{"formula": "reduced-density amorphous InGaZnO4 (ρ = 5.53 g cm⁻³)", "case": "In atom (neighbours O at 2.04, 2.06, 2.11, 2.23 and 2.29 Å; nearest metal In at 3.19 Å; 2.81 Å from the defect) at interstitial H (charge 0; as H on metal; nearest metals In at 2.1 Å, In at 2.7 Å, In at 2.8 Å, Zn at 3.0 Å and In at 3.4 Å)", "xc": "LAK on r2SCAN geometries", "remark": "a learned potential made the glass; this form is never the stable one in HSE06", "N_s↑ − N_s↓ in the atom's PAW sphere [electrons]": -0.002, "p spin population ρ_p inside the atom's PAW sphere [electrons]": -0.002, "d-orbital spin population in the atom's PAW sphere [electrons]": 0.002}
{"formula": "gas-phase dissociation Ti(OEt)2⁻ → Ti(OEt) + OEt⁻", "xc": "ωB97M-V//ωB97X-D3(BJ)", "remark": "not checked against measurements; a ground state's spin is unsure", "E_diss at 0 K [eV]": 3.91}
{"formula": "Si dangling bond with mixed back-bonding (two C, one N) near nitrided-SiO2-covered 4H-SiC(11-20)", "case": "0.6 Å into the 4H-SiC from interface 2, total charge 0, reaction: Si-H + H′2 → Si-H′ + HH′", "xc": "RPBE", "remark": "one path at one site in one model; the same calculation in HSE06 missed its lab check", "initial state (IS) energy with the noninteracting neutral passivated defect and H2 gas molecule as the reference [eV]": 1.09, "saddle-point energy measured from the neutral passivated site and a gas-phase H2 molecule at infinite separation [eV]": 3.03, "relative energy of the final state (zero = neutral passivated site alone + H2 gas) [eV]": 0.43}
{"formula": "beta-Ga2O3", "sg": "C2/m", "case": "Ti on Ga's site, in its lowest form at each charge", "xc": "r2SCAN meta-GGA", "remark": "not checked against measurements", "lowest principal value of the defect elastic dipole, q = +1, Fermi energy at the valence-band maximum (expansion positive) [eV]": 0.7, "P_2 (principal elastic dipole components ordered P_1 ≤ P_2 ≤ P_3, positive = expansive), q = +1, E_F = E_VBM [eV]": 1.5, "most positive principal value of the elastic dipole tensor for charge state +1, Fermi level pinned at the VBM (positive for an expansive defect) [eV]": 2.1}
{"formula": "a-SiO2 (4.1 OH/nm²)", "case": "band of the Si-O stretch of OH bonded to Si (mixed with the motion of the slab's own bonds; the higher in wavenumber of 2 such; 2 modes per cell) at the reacting site after the step O-H* + Hf(NEtMe)4 → O-Hf(NEtMe)3* + HNEtMe, cell area 1.5 nm²", "xc": "rev-vdW-DF2", "remark": "not checked against measurements; one small patch, and a learned potential made the glass; the product may have lower forms", "infrared intensity per cell for polarization perpendicular to the surface [km/mol]": 33}
{"formula": "formation of the Ru(CO)2⁺/I⁻ ion pair in electron collisions with free RuI(CO)2 molecules", "xc": "PBE0-D3(BJ)//ωB97X-D3(BJ)", "remark": "not checked against measurements", "thermodynamic threshold (T = 0 K) [eV]": 7.40}
{"formula": "second transition state in the aqueous cleavage of the Ge-Ge bond of GeH2F-GeH3 (a cluster model of germanium) by F⁻", "case": "3 further explicit waters, etchant at 1 mol/L, direct path with no adduct; at this point: H transfer", "xc": "B3LYP-D4/C-PCM", "Ge–Ge_LG distance (LG: leaving group) [Å]": 4.234, "imaginary frequency magnitude [cm⁻¹]": 288}
{"formula": "gaseous SnH", "case": "name: tin monohydride", "xc": "ωB97M-V//ωB97X-D3(BJ)", "Sn 5p AO contribution to the excess-electron MO (optimized anion) [%]": 100, "r.m.s. radius of the attached electron's orbital in the geometry-optimised anion [Å]": 2.2}
{"formula": "reaction NbCp2* + H* → Nb(Cp)* + CpH* on Si-terminated NbSi2(10-12)", "xc": "RPBE//rev-vdW-DF2", "remark": "this method puts whole depositions too far uphill", "energy change of the surface reaction, each species adsorbed on its own [eV]": -1.44}
{"formula": "amorphous WO3 with 4.1 OH per nm² (a model of tungsten's native oxide)", "case": "reaction Hf(MeCp)2Me(OMe) → Hf(MeCp)2(OMe)* + Me* (Hf(MeCp)2Me(OMe) = methoxo(methyl)bis(methylcyclopentadienyl)hafnium), 1.46 nm² cell, gas at 10 Pa", "xc": "transition-state theory on r2SCAN+rVV10", "remark": "this method missed its lab check on sticking probabilities; a lower path may exist; one patch of a glass that a learned potential made; with estimated vibrations", "common logarithm of the net per-site reaction rate in s⁻¹ at 150 °C, competition from other reactions ignored": -5.4, "common logarithm of the net per-site reaction rate in s⁻¹ at 250 °C, competition from other reactions ignored": -5.2, "common logarithm of the net per-site reaction rate in s⁻¹ at 350 °C, competition from other reactions ignored": -5.0, "common logarithm of the net per-site reaction rate in s⁻¹ at 450 °C, competition from other reactions ignored": -5.0}
{"formula": "monoclinic ZrO2", "sg": "P21/c", "case": "vacancy of O, charge +1, spin 1/2, on the O site with 3 Zr at a mean 2.09 Å, about C1 symmetry, nucleus: O with 4 Zr at 2.10 to 2.28 Å, 4.98 Å from the atom with the most spin", "xc": "r2SCAN on HSE06 geometries", "remark": "in a test radical the isotropic part was over 25% off the all-electron value", "¹⁷O A_iso [MHz]": -6.34, "anisotropic ¹⁷O hyperfine coupling constant b (A∥ = a + 2b) [MHz]": -1.37}
{"formula": "gas-phase dissociation HfI(NMe2)3⁻ → HfI(NMe2)2⁻ + NMe2", "xc": "ωB97M-V//ωB97X-D3(BJ)", "remark": "not checked against measurements; the ion is at best metastable; a dipole-bound anion wouldn't show in this basis", "E_diss at 0 K [eV]": 3.55}
{"formula": "H-covered Ge(111)", "case": "reaction Si2H6(g) + H* → SiH3* + SiH4(g) (exchange with a surface group; the molecule's Si atom gives one of its own H atoms to the leaving group, and takes the surface's) at a surface Ge atom, 1.25 nm² cell", "xc": "transition-state theory on r2SCAN+rVV10", "remark": "not checked against measurements; a higher saddle may lie on the way", "decadic logarithm of the rate per available site in 1/s, from the gas phase over the barrier, at 1 Torr and 300 °C": -11.3, "decadic logarithm of the rate per available site in 1/s, from the gas phase over the barrier, at 1 Torr and 400 °C": -9.2, "decadic logarithm of the rate per available site in 1/s, from the gas phase over the barrier, at 1 Torr and 500 °C": -7.6, "base-10 logarithm of the rate constant (s⁻¹) at 300 °C, with the adsorbed state as the initial state": -2.9}
{"formula": "CH3C(C)CH2 adsorbed on Al-terminated γ-TiAl(110)", "xc": "rev-vdW-DF2", "smallest bond length between C of the adsorbate and Al of the surface [Å]": 2.06, "smallest bond length between C of the adsorbate and Ti of the surface [Å]": 2.15, "longest carbon-carbon bond length in the adsorbate [Å]": 1.50, "C–H bond distance in the adsorbate [Å]": 1.10}
{"formula": "Al–Ce co-doped polar o-phase Hf0.5Zr0.5O2 (Pca2_1) with Al on 12.5% and Ce on 6.25% of cation sites, compensated by vacancies on 3.12% of O sites", "case": "fully relaxed, single Hf13Zr13Al4Ce2O62 SQS", "xc": "HSE06 hybrid DFT", "remark": "the polar phase is strongly distorted", "average low-frequency dielectric constant at constant strain": 28.3, "ε_aa(0) at fixed strain, a being the long axis": 21.3, "clamped static relative permittivity along b": 27.6, "clamped static relative permittivity along the polar axis c": 35.8}
{"formula": "the gas-phase reaction SiF3I → SiF3 + I", "xc": "r2SCAN+rVV10//PBE0-D3(BJ)", "Δ_rH(298 K) [kJ/mol]": 318.7}